Hf4ZrC5 in I4/mmm, (110) surface, 4.6 Å film by HSE12s -> calculated energy gap 0.00 eV
Au6Ag2Zn3(100) in C2/m, 9.2 Å slab by HSE03 -> calculated energy gap 0.00 eV
Nb8Ni(100) in I4/mmm, 9.6 Å slab by r2SCAN -> calculated energy gap 0.00 eV
Pd2ZrSi2 in I4/mmm by HISS -> calculated energy gap 0.00 eV
LiFeSnPbO6 in R3 by HSE06 (remark: doubtful: the run may have ended in a false, metastable or unconverged electronic or spin state) -> calculated energy gap 0.00 eV
MoIr5Al4(101) in P4/mmm, 5.7 Å slab by r2SCAN -> calculated energy gap 0.00 eV
lithium hexafluoroplumbate (Li2PbF6) in P-31m, (11-20) face, 7.6 Å slab by HSE06 -> calculated energy gap 2.10 eV
Sr2Pd2Si3Ge3 in C2 by HSE06 -> calculated energy gap 0.00 eV